Formula; System; Functional; Remark; Hf-Cl separation at the saddle point (bond formed in the reaction) [Å]; Cl-H separation at the saddle point (bond broken in the reaction) [Å]; ν_imag of the transition state (lower bound) [cm⁻¹]
amorphous HfO2 film surface carrying 6.7 fluorine atoms per nm²; etch step *HfF4 + HCl(g) → *HfF4-Cl + H (on 1 O) (HCl splitting its H-Cl bond), Hf site, CN = 7, starting bonds (Å): O 1.96/2.03/2.03, F 2.16/2.18/2.25/2.43, cell 1.19 nm²; r2SCAN+rVV10; "one patch of a glass that a learned potential made; one site of one small amorphous model; the saddle covers only a later part of the step; the saddle may be that of another motion; the surface is metastable, as it has a lower form"; 4.40; 2.14; 83